| compound | symmetry | case | theory | remark | result |
|---|---|---|---|---|---|
| RbMgAuS2 | Cmme | - | MACE-MPA-0 (machine-learned potential) | - | formation enthalpy -1.03 eV atom⁻¹ |
| Al4As3Bi | P-43m | - | GW (G0W0@r2SCAN) | - | calculated E$_{gap}$ 1.13 eV |
| cubic NbRuP | F$\bar{4}$3m | - | DFT (PBEsol) | - | lowest q = 0 optical phonon frequency ν$_{opt}$ (minus sign if imaginary) 247.5 cm^-1 |
| Cs2CdSnI6 | Fm-3m | - | r2SCAN meta-GGA | - | calculated E$_g$ (direct) 1.636 eV |
| tetragonal YNi$_2$SiP | I4mm | - | HSE06 hybrid DFT | - | lowest q = 0 optical phonon frequency ν$_{opt}$ (minus sign if imaginary) 153.3 cm^-1 |
| rhombohedral RbTlSn$_2$Cl$_6$ | R3 | - | PET-OMAD-S (machine-learned potential) | - | elastic constant C$_{44}$ 4.58 GPa; VRH Poisson's ratio 0.414; longitudinal wave velocity of the polycrystalline aggregate 2.001 km/s; transverse sound velocity v$_t$ of the polycrystalline aggregate 0.765 km/s; elastic-constant Debye temperature T$_D$ 81.43 K |
| LaLu2Zn | P4mm | - | HSE06 hybrid DFT | without LO-TO splitting | maximum zone-center phonon frequency (no LO-TO splitting) 132 cm^-1 |
| hexagonal RbNa$_5$H$_6$ | P$\bar{6}$2m | - | r2SCAN meta-GGA | - | average volume per atom 16.2 Å³ per atom |
| orthorhombic LaSi$_3$Ge$_2$ | Imm2 | - | HSE06 hybrid DFT | - | formation enthalpy -0.17 eV atom⁻¹ |
| Cu2Sb-type MnAlGe | P4/nmm | +2% (110) biaxial strain | PBEsol+DMFT | - | largest long-lived d-shell local moment in the paramagnetic state 2.287 μ_B; max. instantaneous d moment 2.804 μ_B |
| trigonal CaMn$_2$As$_2$ | P$\bar{3}$m1 | +3% (0001) biaxial strain | HISS | not the ground state | net spin moment 2.00 μB per atom |
| trigonal Zn$_2$Al$_2$Se$_5$ | P$\bar{3}$m1 | - | PBEsol+D3(BJ) | - | VRH shear modulus G 24.54 GPa; Hill Young's modulus E$_H$ 63.57 GPa; elastic constant C$_{11}$ 106.3 GPa; elastic constant C$_{12}$ 43.71 GPa; elastic constant C$_{13}$ 23.52 GPa |